Simulation summary

Q: What does PBEsol on HSE06 geometries give for an As dangling bond (backed by one As, one Ga and one In) with O in place of the As (charge 0; 1.5 Å into the In0.5Ga0.5As from the interface; nearest its centre are O at 0.0 Å, As at 1.8 Å and In at 2.1 Å) in a stack of Al2O3 film on the As-terminated In0.5Ga0.5As(001) substrate (remark: atoms' shifts narrowly missed their lab check; one small model of the interface; the alloy is an ordered stand-in)?
A: The initial-state As 3d binding-energy shift caused by the defect (one atom 1.8 Å from the defect's centre) is 0.20 eV, the initial-state In 3d binding-energy shift caused by the defect (one atom 2.1 Å from the defect's centre) is -0.24 eV, the initial-state As 3d binding-energy shift caused by the defect (one atom 3.3 Å from the defect's centre) is -0.14 eV, the initial-state Ga 2p binding-energy shift caused by the defect (one atom 3.5 Å from the defect's centre, the lower in value of 2 sorts there) is -0.18 eV, the initial-state Ga 2p binding-energy shift caused by the defect (one atom 3.5 Å from the defect's centre, the higher in value of 2 sorts there) is 0.25 eV and the initial-state In 3d binding-energy shift caused by the defect (one atom 3.5 Å from the defect's centre) is -0.08 eV.